amorphous 71.8ZnO–10.5Ga2O3–17.7SnO2 (mol%) was studied in r²SCAN+rVV10 (remark: a learned potential made the glass), where its volumetric mass density equals 5.611 g/cc, its elastic modulus equals 95.6 GPa, its average cation CN equals 4.51, its mean nearest-neighbour bond distance equals 1.979 Å and its E_form equals -1.68 eV/atom.